DFT results

crystal	symmetry	functional	effective mass of electrons [m0]
C15H10F5NO	Cc	r2SCAN+rVV10	37.00
C30H22	P-1, no. 2	r2SCAN+rVV10	11.00
ZnFe2O4	P3m1	r2SCAN+U	3.00
Mg14CoVO16	Pmmm, no. 47	r2SCAN+U	13.00
CmH2At	R-3m, no. 166	r2SCAN+rVV10	2.90
HgNiO2	R-3m, no. 166	r2SCAN+U	0.54
CuNi2SbO6	R3, no. 146	r2SCAN+U	8.60
Ba3Tc2O7	I4/mmm, no. 139	DFT (r2SCAN)	0.40
Ba4Ti3O10	Fmm2	DFT (r2SCAN)	1.40
SiBPN4	R3	DFT (r2SCAN)	1.80
sillimanite (Al2SiO5)	Pnma	DFT (r2SCAN)	0.43
KPuS2	R-3m, no. 166	r2SCAN+rVV10	11.00
Rb4Mg3SnCl12	Im-3m, no. 229	r2SCAN+rVV10	1.70
CoMnO4	P2/m, no. 10	r2SCAN+U+rVV10	1.00
C8HF7N2	P3_2, no. 145	r2SCAN+rVV10	11.00
Zn2(BO3)(OH)	P2_1, no. 4	DFT (r2SCAN)	0.47